wurtzite CuI, 180° domain wall, (10-10) wall plane, IDB* zigzag inversion domain boundary, +3% biaxial strain perpendicular to the c axis by r²SCAN+rVV10 => average copper bond length within a domain 2.623 Å, Cu mean bond length (domain wall) 2.664 Å, mean copper bond length at the transition state of the moving domain wall 2.610 Å